{"compound": "bare Ru(0001)", "system": "reaction Ti(NMe2)4 → Ti(NMe2)3* + NMe2* (Ti(NMe2)4 = tetrakis(dimethylamido)titanium) at a full inhibitor layer of acetylacetone (enol) (bound by Hacac → C5H7O2* + ½ H2; 2.5 per nm²), 1.57 nm² cell, gas at 10 Pa", "method": "transition-state theory on rev-vdW-DF2//r2SCAN+rVV10", "remark": "not checked against measurements; from a constrained structure, not a true saddle; the inhibitors move aside, over an unknown barrier; the product can fall back, so it assumes a further step that takes 1 s; with estimated vibrations", "log10 of the net rate per site in s⁻¹, ignoring competing reactions (150 °C)": -27.3, "log10 of the net rate per site in s⁻¹, ignoring competing reactions (250 °C)": -25.9, "log10 of the net rate per site in s⁻¹, ignoring competing reactions (350 °C)": -25.0}
{"compound": "Si-C bond breaking in the Si(OH)₃-CH₂CH₂SiH₃ model cluster for SiC or SiCO (etch species: OH⁻, solvent: water)", "system": "extra explicit waters: 3, etchant: 1 M, mechanism: associative", "method": "PBE0-D3(BJ)/SMD//B3LYP-D4", "remark": "this method missed its lab check; the change with temperature is unreliable", "log10 of the Eyring rate per bond in s⁻¹ (80 °C, 1 mol/L of etchant)": -9.1}
{"compound": "non-crystalline SiO₂ with 4.1 surface OH groups per square nanometer", "system": "reaction Mo(cht)(CO)3 → Mo(cht)(CO)2* + CO (Mo(cht)(CO)3 = tricarbonyl(cycloheptatriene)molybdenum) at a full inhibitor layer of trimethoxy(propyl)silane (bound by Si(nPr)(OMe)3 + H* → SiC5H13O2* + CH4O; 2.8 per nm²), at a gas pressure of 10 Pa, in a 1.45 nm² simulation cell", "method": "transition-state theory on rev-vdW-DF2//r2SCAN+rVV10", "remark": "not checked against measurements; a structure isn't fully relaxed; from a constrained structure, not a true saddle; one patch of a glass that a learned potential made; the final products' energy is unknown; the slab has a lower form; with estimated vibrations", "log10 of the net rate per site in s⁻¹, ignoring competing reactions (150 °C)": -55.9, "log10 of the net rate per site in s⁻¹, ignoring competing reactions (250 °C)": -45.5, "log10 of the net rate per site in s⁻¹, ignoring competing reactions (350 °C)": -38.4}
{"compound": "aqueous-phase reaction of F⁻ with Si(OH)₃-SiH₃ (Si cluster model) that breaks the Si-Si bond", "system": "1 further explicit water, etchant at 1 mol/L, associative path", "method": "DLPNO-CCSD(T)/CBS//B3LYP-D4 plus ωB97M-V/SMD solvation", "remark": "this method missed its lab check; with so few waters the separated reactants lie too high, so the etchant seems too reactive", "Gibbs energy of the reactant complex relative to the separated reactants (25 °C) [kJ/mol]": -14.4, "Gibbs energy of the first transition state relative to the separated reactants (Si-F forms, 25 °C) [kJ/mol]": 5.3, "Gibbs energy of the intermediate relative to the separated reactants (adduct, 25 °C) [kJ/mol]": -14.3, "Gibbs energy of the second transition state relative to the separated reactants (Si-Si breaks and H transfer, 25 °C) [kJ/mol]": -4.1, "Gibbs energy of the product complex relative to the separated reactants (25 °C) [kJ/mol]": -118.8}
{"compound": "O diffusion away from the bulk at the Al-terminated Al₃Ti(110) surface", "system": "initial state: most stable subsurface site down to 2.15 Å, final state: most stable surface site, 1.4 O atoms nm⁻²", "method": "rev-vdW-DF2", "remark": "not checked against measurements", "overall barrier (without zero-point energy) [eV]": 0.33, "zero-point correction to the barrier [eV]": -0.01, "rate prefactor (300 °C) [s⁻¹]": 4.9e+12}
{"compound": "reduced-density amorphous InGaZnO₄ (ρ = 5.53 g cm⁻³)", "system": "Ga atom (neighbours O at 1.80, 1.80, 1.88 and 1.91 Å; nearest metal Zn at 2.97 Å; 2.62 Å from the defect) at an O vacancy (charge +2; the missing O was bonded to 2 In and 1 Ga; nearest metals In at 2.1 Å, In at 2.5 Å, Ga at 2.6 Å, Ga at 3.2 Å and Zn at 3.6 Å)", "method": "r2SCAN ΔSCF", "remark": "not checked against measurements; a learned potential made the glass; includes a lasting rearrangement of the glass; without the cell's charged background, about 0.2 eV higher per unit of positive charge", "core-level Ga 2p binding-energy shift (relative to its element's mean in the defect-free film) [eV]": 0.11}
{"compound": "O vacancy close to the GaN(0001)/Al₂O₃ interface", "system": "interface 1 between GaN (Ga face, (0001)) and amorphous Al₂O₃, 2.7 Å into the Al₂O₃, 3 Al nearest neighbours, EF at VBM (GaN), with respect to O₂ molecules", "method": "r2SCAN", "remark": "one site in one model; includes a wider rearrangement of the stack; not converged with the cell's size; a lower structure may be missing; not checked against measurements", "formation energy (charge +2) [eV]": 0.90}
{"compound": "atomic phosphorus adsorbed on Si-terminated TaSi₂(101̄2)", "method": "rev-vdW-DF2", "shortest bond from adsorbate P to surface Si [Å]": 2.24, "shortest bond from adsorbate P to surface Ta [Å]": 2.66}
{"compound": "hydroxylated α-Al₂O₃(0001) (15.3 bridging OH/nm²)", "system": "band of the bend of OH bonded to two Al and Mo (mixed with the bend of OH bonded to two Al; the highest in wavenumber of 4 such; one mode per cell) at the reacting site after the step O-H* + MoOCl4 → O-MoOCl3* + HCl, in-plane cell area of 1.4 nm²", "method": "rev-vdW-DF2", "remark": "such values missed their lab check in r2SCAN+rVV10; the product may have lower forms", "harmonic wavenumber [cm-1]": 1135}
{"compound": "Si-terminated PtSi(011) slab (axes b < a < c) carrying adsorbed SiHCl₃", "method": "optB88-vdW//rev-vdW-DF2", "remark": "the same calculation in rev-vdW-DF2 missed its lab check", "adsorption energy (negative if bound) [eV]": -0.49, "formation energy (against HCl(g), SiH4(g) and H2(g)) [eV]": -2.99}
{"compound": "Si(100)-(2×1), with one NH2 and one H on each dimer, and every NH2 on the same side of the row", "system": "band of the Si-H stretch of SiH bonded to three Si (2 modes per cell) at the reacting site before the step N-H* + MoO2Cl2 → N-MoO2Cl* + HCl, 1.2 nm² cell", "method": "r2SCAN+rVV10", "remark": "not checked against measurements; this method's intensities are noisy on Si and Ge, and weak ones by twofold or more", "infrared intensity (per cell, field normal to the surface) [km/mol]": 47}
{"compound": "amorphous InGaZnO_x (In/Ga/Zn molar ratio 1/1/2)", "system": "Zn atom (neighbours O at 1.87, 1.91 and 1.99 Å; H at 1.74 Å; nearest metal Ga at 2.98 Å; 1.74 Å from the defect) at an O vacancy holding two H (charge +2; as one H on metal and a hydroxyl; the missing O was bonded to 2 In and 2 Zn; nearest metals Zn at 1.8 Å, In at 2.1 Å, In at 2.4 Å, Zn at 3.0 Å and Ga at 3.4 Å)", "method": "r2SCAN", "remark": "not checked against measurements; a learned potential made the glass; without the cell's charged background, about 0.2 eV higher per unit of positive charge; with the core hole its sign may differ", "initial-state Zn 1s binding-energy shift (relative to its element's mean in the defect-free film) [eV]": 0.44, "initial-state Zn 1s binding-energy shift (relative to the same atom without the defect) [eV]": 1.04}
{"compound": "[RuF(OH)₂(H₂O)₃]⁺ dissolved in water", "system": "octahedral, S = 1", "method": "ωB97M-V/SMD//B3LYP-D4 with no outer waters", "intrinsic atomic orbital charge on Ru [e]": 1.71, "intrinsic atomic orbital charge on the F ligand [e]": -0.56, "mean intrinsic atomic orbital charge per hydroxide ligand [e]": -0.38, "mean intrinsic atomic orbital charge per water ligand [e]": 0.20, "intrinsic atomic orbital charge on the most positive H [e]": 0.455, "spin population on Ru": 1.57}
{"compound": "P21/c HfO₂ with 3.12% of the cations replaced by Sn", "system": "zero external stress, random alloy modelled by one Hf₃₁SnO₆₄ SQS", "method": "r2SCAN+rVV10", "density [g/cm³]": 10.111, "effective polar phonon frequency [cm-1]": 346}
{"compound": "wet-etch step in which NH₃ in water breaks the Si-Ge bond of the SiGe cluster model SiH₂(GeH₃)-GeH₃", "system": "1 M etchant, +3 explicit H2O, direct reaction, no adduct formed", "method": "LC-ωPBE-D3(BJ)/SMD//B3LYP-D4", "remark": "this method missed its lab check; ωB97M-V's barriers for Ge and SiGe are far above those from measured etch rates", "Gibbs energy barrier at 25 °C (largest rise from the reactants or any minimum reached first) [kJ/mol]": 134.7, "log10 of the Eyring rate per bond in s⁻¹ (25 °C, 1 mol/L of etchant)": -10.8}
{"compound": "bare β-Si3N4(0001)", "system": "surface Si atom (bonded to 3 N, and to C of the adsorbate; 0.1 Å below the adsorbate-free surface's top heavy atom) beside reacted SiMe3Cl (split into C3H8Si (on N and Si), H (on N) and Cl (on Si)), coverage 0.67 per nm²", "method": "PBEsol ΔSCF on r2SCAN+rVV10 geometries", "remark": "its lab check passed, but had no case like this; the surface is metastable, as it has a lower form; other products may be lower", "core-level Si 2p3/2 binding energy (from the vacuum level of the adsorbate-free surface, calibrated to one measured line) [eV]": 106.07, "core-level Si 2p3/2 binding-energy shift (relative to the substrate's own line) [eV]": -0.66}
{"compound": "reaction of BBr₃ with CH₃OH to form BBr₂OCH₃ and HBr in the gas phase", "method": "CCSD(T)//ωB97X-D3(BJ)", "remark": "the same calculation in ωB97M-V missed its lab check on activation energies; its basis overbinds saddles with such heavy atoms, so the barrier is probably too low", "activation enthalpy at 298 K (from separated reactants, singlet path) [kJ/mol]": 10.7}
{"compound": "pristine mixed-dimer-terminated InP(001)-2×4", "system": "reaction AsH3(g) → AsH2* + H* (dissociative adsorption; AsH2 goes to the In atom and H to the P atom) at the two atoms of one dimer (bare In and bare P), A = 2.77 nm² per surface cell", "method": "transition-state theory on RPBE//r2SCAN+rVV10", "remark": "r2SCAN+rVV10 missed its lab check on barriers", "log10 of the rate of crossing the barrier in s⁻¹ (from the gas at 1 Torr, per free site, 400 °C)": -2.7, "log10 of the rate of crossing the barrier in s⁻¹ (from the gas at 1 Torr, per free site, 550 °C)": -1.6, "log10 of the rate of crossing the barrier in s⁻¹ (from the gas at 1 Torr, per free site, 700 °C)": -0.9}
{"compound": "amorphous InGaZnO_x (In/Ga/Zn molar ratio 1/2/1)", "system": "Zn atom (bonded to 4 O; to 5 O without the defect; 1.99 Å from the defect) at an O vacancy holding two H (charge +2; as one H on metal and a hydroxyl; the missing O was bonded to 2 In, 1 Ga and 1 Zn; nearest metals Zn at 2.0 Å, Ga at 2.1 Å, In at 2.5 Å, In at 2.9 Å and Ga at 3.2 Å)", "method": "r2SCAN", "remark": "such values missed their lab check; a learned potential made the glass", "quadrupole coupling C_Q of ⁶⁷Zn [MHz]": -14.3, "field-gradient asymmetry η": 0.69}
{"compound": "SiGe (F-43m) with In on 3.7% of the Ge sites (8.7×10²⁰ cm⁻³)", "system": "ordered alloy, periodic array of neutral dopants, at the undoped r2SCAN lattice, no spin-orbit coupling", "method": "r2SCAN", "remark": "not checked against measurements; the Fermi level is uncertain", "Fermi level below the valence band edge [eV]": 0.327, "Fermi level below the conduction band edge [eV]": 0.939}
{"compound": "anatase polymorph of TiO₂", "system": "(100) film at +3% biaxial strain, space group Imma, the ideal anatase cell's axes, single domain at 0 K and fixed strain", "method": "LDA", "remark": "the same calculation in r2SCAN+rVV10 missed its lab check", "permittivity between fields of ±1 MV/cm (normal to the film)": 41.4, "polarization induced by 1 MV/cm (normal to the film) [μC/cm²]": 3.58, "energy density stored at 1 MV/cm (normal to the film) [J/cm³]": 1.80}
{"compound": "gas-phase formation of SiHBr₃ and BH₂Br from SiBr₄ and BH₃ via ligand exchange", "method": "transition-state theory with Eckart tunneling on ωB97M-V//ωB97X-D3(BJ)", "remark": "not checked against measurements", "log10 of the rate constant in cm³ molecule⁻¹ s⁻¹ (100 °C, high-pressure limit)": -21.7, "log10 of the rate constant in cm³ molecule⁻¹ s⁻¹ (200 °C, high-pressure limit)": -19.8, "log10 of the rate constant in cm³ molecule⁻¹ s⁻¹ (300 °C, high-pressure limit)": -18.6, "log10 of the rate constant in cm³ molecule⁻¹ s⁻¹ (400 °C, high-pressure limit)": -17.7}
{"compound": "NiAl(110) surface carrying 8.7 adsorbed nitrogen atoms per nm², with no adsorbates beforehand", "system": "reaction NH3(g) → N(surface) + 3/2 H2(g), surface area of 0.92 nm² per cell", "method": "rev-vdW-DF2//r2SCAN+rVV10", "remark": "r2SCAN+rVV10 missed its lab check; a rebuilt layer, which a real surface needn't reach; r2SCAN+rVV10's magnetism here may be an artefact; this coverage is unstable against its neighbours, or a lower structure was missed", "mean reaction energy (from zero up to this coverage) [eV]": 0.47}
{"compound": "unsupported 8-cation-layer (111) slab cleaved from ferroelectric o-Hf₀.₅Zr₀.₅O₂ (Pca21)", "system": "polar axis c, Hf and Zr in alternate planes, in-plane lattice relaxed, with areas as cut, bare", "method": "r2SCAN+rVV10", "remark": "not checked against measurements", "mean cation Bader charge in cation layer 7 (counted from the polarization's positive face) [e]": 2.68, "mean cation Bader charge in cation layer 8 (counted from the polarization's positive face) [e]": 2.64}